## NbIr7 (space group No. 225), neutral V_{Ir} defect (next to 12 Ir), 32-atom cell, Ir-rich growth conditions
r²SCAN results
remark: doubtful
defect formation enthalpy ΔH_f: 1.94 eV

## Hf2Zr2Al3 (space group No. 65), neutral Al_{Hf} defect, 28-atom simulation cell, with respect to the elemental phases
vdW-DF3-opt1 results
remark: doubtful: it includes the strain energy of another functional's geometry
defect formation enthalpy ΔH_f: 0.56 eV

## SnGe3Si (space group No. 8), neutral V_{Ge} defect (next to 3 Si and 1 Sn), 30-atom simulation cell, with respect to the elemental phases
r²SCAN results
defect formation enthalpy ΔH_f: 1.81 eV

## Mg2Ga5 (space group No. 139), neutral V_{Ga} defect (9-fold site), 28-atom cell, Ga-rich growth conditions
HSE results
remark: doubtful: it includes the strain energy of another functional's geometry
defect formation enthalpy ΔH_f: 1.22 eV

## SnGe12Si (space group No. 160), neutral Sn_{Ge} defect (site 1 of 12), 42-atom simulation cell, with respect to the elemental phases
SG4 results
remark: doubtful: it includes the strain energy of another functional's geometry
defect formation enthalpy ΔH_f: 0.43 eV

## BaO6Br2 (space group No. 15), neutral V_{O} defect (site 2 of 3), 36-atom simulation cell, with respect to the elemental phases
vdW-DF-cx results
remark: doubtful: it includes the strain energy of another functional's geometry
defect formation enthalpy ΔH_f: 0.71 eV

## SnSiGe2 (space group Pm), neutral Ge-on-Si antisite (next to 4 Ge), 32-atom cell, from the pure elements
HSE results
remark: doubtful: it includes the strain energy of another functional's geometry
defect formation enthalpy ΔH_f: -0.10 eV

## AgMnInTe3 (space group P1), neutral Te interstitial, 36-atom cell, from the pure elements
DFT-LDA results
remark: doubtful: it includes the strain energy of another functional's geometry
defect formation enthalpy ΔH_f: 1.06 eV